According to PBEsol, Hf2N in I41/amd has a basal-plane resistivity due to electron-phonon scattering at 300 K of 43.39 μΩ cm, a phonon-limited resistivity along the c axis at 300 K of 33.75 μΩ cm, a λ of 0.448 and an electron mean free path λ (300 K) of 4.991 nm. At the r2SCAN level, the strontium silicide SrSi2 in P6_3mc, No. 186 (on the lattice of BaSi2) (remark: doubtful) shows a basal-plane resistivity due to electron-phonon scattering at 300 K of 57.14 μΩ cm, a phonon-limited resistivity along the c axis at 300 K of 34.56 μΩ cm, a λ of 0.131 and an electron mean free path λ (300 K) of 23.46 nm. At the r2SCAN level, LaCu3 intermetallic in R-3m, No. 166 shows a basal-plane resistivity due to electron-phonon scattering at 300 K of 24.80 μΩ cm, a phonon-limited resistivity along the c axis at 300 K of 67.34 μΩ cm, a λ of 0.559 and an electron mean free path λ (300 K) of 4.181 nm. At the r2SCAN level, ordered Ta0.5Nb0.5MoC in P3m1, No. 156 shows a basal-plane resistivity due to electron-phonon scattering at 300 K of 15.09 μΩ cm, a phonon-limited resistivity along the c axis at 300 K of 12.19 μΩ cm, a λ of 0.367 and an electron mean free path λ (300 K) of 8.621 nm. According to r2SCAN, In1 N2 Si1 Zr4 in P-6m2, No. 187 has a basal-plane resistivity due to electron-phonon scattering at 300 K of 28.40 μΩ cm, a phonon-limited resistivity along the c axis at 300 K of 61.02 μΩ cm, a λ of 0.491 and an electron mean free path λ (300 K) of 5.241 nm. According to r2SCAN, SrCu2Cd intermetallic in R-3m, No. 166 has a basal-plane resistivity due to electron-phonon scattering at 300 K of 8.307 μΩ cm, a phonon-limited resistivity along the c axis at 300 K of 30.18 μΩ cm, a λ of 0.359 and an electron mean free path λ (300 K) of 11.69 nm. According to r2SCAN, Y3ScIr4 intermetallic in P4/mmm, No. 123 (remark: doubtful) has a basal-plane resistivity due to electron-phonon scattering at 300 K of 3.652 μΩ cm, a phonon-limited resistivity along the c axis at 300 K of 2.311 μΩ cm, a λ of 0.079 and an electron mean free path λ (300 K) of 55.55 nm. At the PBEsol level, B1 Nb2 Sb1 in P6_3/mmc, No. 194 (on the lattice of Nb2BAs) shows a basal-plane resistivity due to electron-phonon scattering at 300 K of 42.01 μΩ cm, a phonon-limited resistivity along the c axis at 300 K of 11.61 μΩ cm, a λ of 0.334 and an electron mean free path λ (300 K) of 9.164 nm.